Simulation summary

crystal	theory	remark	result
Fm-3m ZrB12(110) on P-3m1 Ba3MgNb2O9(11-20)	r²SCAN+rVV10 with HSE06 band edges	this method failed a lab check: a barrier's change between two metals on one substrate	Φ$_{Bn}$ 0.371 eV; Φ$_{Bp}$ 3.89 eV
Fm-3m VH2(111) on R-3c InF3(0001)	r²SCAN+rVV10 with HSE06 band edges	this method failed a lab check: a barrier's change between two metals on one substrate	Φ$_{Bn}$ 0.377 eV; Φ$_{Bp}$ 6.06 eV
hexagonal ScB$_2$(10$\bar{1}$1)/rhombohedral Ga$_2$O$_3$(0001) interface	r²SCAN+rVV10 with HSE06 band edges	this method failed a lab check: a barrier's change between two metals on one substrate	Φ$_{Bn}$ 0.397 eV; Φ$_{Bp}$ 4.24 eV
orthorhombic YGe(010)/cubic Cu$_2$O(110) interface	r²SCAN+rVV10 with HSE06 band edges	this method failed a lab check: a barrier's change between two metals on one substrate	Φ$_{Bn}$ 0.617 eV; Φ$_{Bp}$ 1.34 eV
GaSb(100) with a TiN overlayer	r²SCAN with HSE06 band edges	this method failed a lab check: a barrier's change between two contacts on one III–V crystal; this method failed a lab check: a barrier's change between two nitrides or other such compounds on Si or Ge	Φ$_{Bn}$ 0.377 eV; Φ$_{Bp}$ 0.161 eV
Pm-3m ScAl3(100) on F-43m AlSb(110), fit 2	r²SCAN+rVV10 with HSE06 band edges	this method failed a lab check: a barrier's change between two metals on one substrate	Φ$_{Bn}$ 0.865 eV; Φ$_{Bp}$ 0.689 eV
BAs(110) with an In overlayer	r²SCAN with HSE06 band edges	this method failed a lab check: a barrier's change between two contacts on one III–V crystal; this method failed a lab check: a barrier's change between two nitrides or other such compounds on Si or Ge	Φ$_{Bn}$ 1.55 eV; Φ$_{Bp}$ 0.214 eV
orthorhombic IrSi(101)/orthorhombic YF$_3$(010) interface	r²SCAN+rVV10 with HSE06 band edges	this method failed a lab check: a barrier's change between two metals on one substrate	Φ$_{Bn}$ 3.99 eV; Φ$_{Bp}$ 6.33 eV
Sb(0001)/CaF$_2$(111) interface	r²SCAN+rVV10 with HSE06 band edges	-	Φ$_{Bn}$ 4.18 eV
orthorhombic IrGe(001)/tetragonal AlGaAs$_2$(001) [zincblende (100)] interface	r²SCAN+rVV10 with HSE06 band edges	this method failed a lab check: a barrier's change between two metals on one substrate	Φ$_{Bn}$ 1.05 eV; Φ$_{Bp}$ 0.701 eV
tetragonal V$_3$B$_2$(100)/tetragonal CuBSe$_2$(110) interface	r²SCAN+rVV10 with HSE06 band edges	this method failed a lab check: a barrier's change between two metals on one substrate	Φ$_{Bn}$ 1.80 eV; Φ$_{Bp}$ 0.541 eV
Im-3m Nb(111) on Fm-3m Na2Se(111)	r²SCAN+rVV10 with HSE06 band edges	this method failed a lab check: a barrier's change between two metals on one substrate	Φ$_{Bn}$ 0.0829 eV; Φ$_{Bp}$ 2.86 eV